DFT results

orthorhombic Ca$_{5}$Ni$_{2}$O$_{8}$ (space group Immm) | r2SCAN | theoretical energy band gap 1.26 eV
CsLi2P (space group R-3m) | r2SCAN | theoretical direct gap E$_{g}$^dir 0.98 eV
monoclinic FeAl$_{2}$CrO$_{6}$ (space group Pc) | r2SCAN+U | D$_{calc}$ 4.65 g/cm³ | energy relative to competing phases 26 meV/atom
Al2O2ClF (space group P21) | r2SCAN+rVV10 | bulk modulus B 19 GPa
orthorhombic Rb$_{2}$FeO$_{3}$ (space group Cmcm) | r2SCAN+U | maximum local moment m$_{max}$ 3.14 μB | saturation magnetic polarisation J$_{s}$ 0.00 T | energy gain of the FM state over the most stable alternative spin configuration -105 meV per magnetic atom
chalcostibite-type copper antimony diselenide | HSEsol | enthalpy of formation -0.21 eV/atom; vs observed: formation enthalpy -98.5 kJ/mol (298 K, EMF)
monoclinic Pb$_{2}$TeO$_{5}$ (space group C2/c) | r2SCAN | enthalpy of formation -1.25 eV/atom
hexagonal Ta$_{2}$CoBe$_{3}$ (space group P6$_{3}$/mmc) | r2SCAN | shear modulus G 121 GPa | Young modulus 297 GPa
rhombohedral EuAuGe (space group R32) | r2SCAN | enthalpy of formation -0.81 eV/atom
cubic CoRh$_{2}$Zn (space group Fm-3m) | r2SCAN | maximum local moment m$_{max}$ 2.44 μB | saturation magnetic polarisation J$_{s}$ 0.85 T | magnitude of the spin polarisation of the Fermi-level density of states 81 %
Pb2Tm2Te3S2 (space group R-3m) | HSE06 (remark: 4f levels left out) | theoretical direct gap E$_{g}$^dir 1.71 eV
monoclinic K$_{3}$PrO$_{3}$ (space group C2/m) | r2SCAN | D$_{calc}$ 3.19 g/cm³